Q: What does PBEsol give for MgB2GeO6 (R-3)?
A: The mean electron effective mass is 1.05 electron masses.

Task: estimate the N12 result for CaOF (C2/m, No. 12).
Answer: mean electron effective mass 1.62 electron masses